DFT results

Crystal; Symmetry; Case; Theory; Remark; Result
SrCaAu2Ga2; P-3m1; +1.5% uniaxial strain along [1-100], other dimensions held; PBEsol; -; "density of states within about 0.2 eV of the Fermi level 0.532 states/eV per atom; energy relative to the unstrained cell 2.095 meV/atom; uniaxial stress, positive in tension 1.949 GPa"
NbRh2; Cmmm; -; LDA; -; density of states within about 0.2 eV of the Fermi level 0.641 states/eV per atom
Y2Zn2Te; P-6m2; -; r2SCAN; -; "density of states within about 0.2 eV of the Fermi level 0.550 states/eV per atom; Drude plasma energy (mean over directions) 2.759 eV; Drude plasma energy (in the basal plane) 3.084 eV; resistivity times mean free path, ρλ (mean over directions) 24.37 10⁻¹⁶ Ω m²; resistivity times mean free path, ρλ (in the basal plane) 20.13 10⁻¹⁶ Ω m²; resistivity times mean free path, ρλ (along c) 42.10 10⁻¹⁶ Ω m²"
Al3Ru2; P-3m1; on the lattice of Al3Ni2; PBEsol; -; density of states within about 0.2 eV of the Fermi level 0.271 states/eV per atom
EuGe2-type BaSi2; -; +0.75% biaxial strain in the (0001) plane; HSE06; -; "density of states within about 0.2 eV of the Fermi level 0.204 states/eV per atom; mean Fermi velocity 6.181 10⁵ m/s; energy relative to the unstrained cell 1.231 meV/atom; mean in-plane stress, positive in tension 1.042 GPa"
Ti3S2Se4; P-3m1; -; optB88-vdW; -; density of states within about 0.2 eV of the Fermi level 0.311 states/eV per atom
TaReS3Se; P3m1; -; r2SCAN+D3(BJ); -; density of states within about 0.2 eV of the Fermi level 0.645 states/eV per atom
HfNbSe2Te2; P-3m1; -; r2SCAN+rVV10; -; density of states within about 0.2 eV of the Fermi level 0.454 states/eV per atom
IrSi2; Fm-3m; -; PBEsol; -; "density of states within about 0.2 eV of the Fermi level 0.333 states/eV per atom; mean Fermi velocity 7.878 10⁵ m/s; Drude plasma energy (mean over directions) 6.372 eV; resistivity times mean free path, ρλ (mean over directions) 10.46 10⁻¹⁶ Ω m²"
Cr6AlGe; Pm-3; on the lattice of Mo6AlGe; LDA; -; density of states within about 0.2 eV of the Fermi level 0.860 states/eV per atom
Cu2NiSiSe2Te2; C2; -; mBEEF; -; density of states within about 0.2 eV of the Fermi level 0.713 states/eV per atom
Ca2Mg3Ag; R-3m; -; LDA; doubtful; density of states within about 0.2 eV of the Fermi level 0.686 states/eV per atom